We ran HSE06 on self-trapped holes (a peroxide at charge +2) in amorphous InGaZnO4 of low density (4.75 g/cm³) (on atoms within a few Å of an O site at the top of the valence band, originally bonded to Zn at 1.91 Å, Zn at 1.98 Å, In at 2.06 Å) (remark: a learned potential made the glass; not checked against measurements, and a related check on crystals missed; a single hole may be bound too weakly; one site in one model) and found that its E<sub>c</sub> − ε(2+/+) is 2.08 eV, its E<sub>c</sub> − ε(+/0) is 1.89 eV, its ε(2+/+) − E<sub>v</sub> is 0.63 eV and its ε(+/0) − E<sub>v</sub> is 0.82 eV.
When Zr-substituted anatase TiO<sub>2</sub> (1 Zr on Ti sites per 8 formula units) ((101) film at -2% biaxial strain, space group Cm, the ideal anatase cell's axes, single domain at 0 K and fixed strain) is calculated with PBEsol (remark: the same calculation in r2SCAN+rVV10 missed its lab check; the cell is polar, so this may be a frozen ferroelectric's response), the smallest principal component of the static permittivity tensor is 23.4, the intermediate principal static dielectric constant is 46.2 and the ε<sub>static</sub> (largest eigenvalue) is 73.5.
When the reaction O-H* + O-ZrCl3* → (O)2ZrCl2* + HCl (later ligand exchange; following O-H* + ZrCl4 → O-ZrCl3* + HCl; the grafted Zr is bonded to one O and one OH of the surface) on amorphous SiO2 with 4.1 OH per nm² (1.45 nm² cell) is calculated with ωB97M-V//r2SCAN+rVV10 with a CCSD(T) cluster correction (remark: r2SCAN+rVV10 missed its lab check on barriers; a higher saddle may lie on the way; one patch of a glass that a learned potential made; the saddle may be that of another motion), the E<sub>act</sub> is 0.57 eV, the reverse barrier height with respect to the products in their adsorbed state is 0.02 eV and the effective energy barrier including the desorption step (largest climb from any state to any later state) is 0.80 eV.
When a single Ru adatom on W(110) with In in a quarter of its top layer is calculated with transition-state theory on PBEsol with r2SCAN+rVV10's prefactor (remark: not checked against measurements; the added element's arrangement is assumed; the prefactor is assumed, and may be tenfold off), the adatom-surface atom exchange rate per path at 25 °C is 1.1e-23 s⁻¹, the adatom-surface atom exchange rate per path at 100 °C is 1.4e-16 s⁻¹, the adatom-surface atom exchange rate per path at 250 °C is 1.8e-08 s⁻¹ and the adatom-surface atom exchange rate per path at 400 °C is 0.00055 s⁻¹.
When (diisopropylamino)silane adsorbed on pristine Mo(110) (1.12 nm² cell) is calculated with r2SCAN+rVV10, the d(Si_ads–Mo_surf), shortest is 2.51 angstrom, the d(H_ads–Mo_surf), shortest is 1.79 angstrom, the largest relative Si–H bond length change (elongation) in the adsorbed molecule is 17 % and the q<sub>Bader</sub> of the adsorbed molecule is -0.64 e.
We ran r2SCAN+rVV10 on an unsupported 8-cation-layer HfO<sub>2</sub> (100) slab cleaved from the tetragonal P42/nmc phase (indexed on a 3.6 × 3.6 × 5.2 Å cell, with 5 H2O taken up on each face per 37 Å² cell) (remark: not checked against measurements; it may have no barrier to the lower form; only metastable) and found that its out-of-plane distance between metal-ion layers 1 and 2, numbered from each free surface and averaged over the two is 1.595 angstrom, its out-of-plane distance between metal-ion layers 2 and 3, numbered from each free surface and averaged over the two is 1.907 angstrom, its out-of-plane distance between metal-ion layers 3 and 4, numbered from each free surface and averaged over the two is 1.752 angstrom and its out-of-plane distance between metal-ion layers 4 and 5, numbered from each free surface and averaged over the two is 1.805 angstrom.
When a substitutional Pd atom in diamond cubic Si (#227) (in its lowest form at each charge) is calculated with HSE06 (remark: the spin is unsure), the V<sub>rel</sub> (q = 0) is -2.2 Å^3, the biaxial strain coefficient of the defect formation energy ((001) plane, tensile positive), lowest value over all orientations, charge state 0 is -68 meV/%, the maximum dE_f/dε over defect orientations for biaxial tensile strain in the (001) plane, charge state 0 is 182 meV/%, the strain derivative of the defect formation energy for uniaxial stress along [110] (tensile strain positive), charge state 0, minimum over defect orientations is -62 meV/% and the highest slope of formation energy vs. tensile strain among defect orientations, uniaxial stress along [110], charge 0 is 85 meV/%.
We ran HISS on a-InGaZnO (In:Ga:Zn = 5:1:6) with one O atom replaced by F (remark: a learned potential made the glass; not checked against measurements) and found that its σ(ΔE<sub>rxn</sub>) over sites for filling V_O from ½F<sub>2</sub> (q = 0 → +1, E<sub>F</sub> = E<sub>C</sub>) is 0.54 eV.
When a single Co adatom on one layer of pseudomorphic Pt on Ru(0001) is calculated with r2SCAN+rVV10 (remark: the added element's arrangement is assumed), the d(ad–Pt), shortest, most stable site is 2.44 angstrom, the height h at the preferred adsorption site, above the top atom of the clean surface is 1.94 angstrom, the Bader charge in the most favourable adsorption site is 0.60 e, the absolute Hirshfeld spin moment of the adatom at its most stable site is 2.41 Bohr magnetons and the hcp-site energy referenced to the fcc site is 0.003 eV.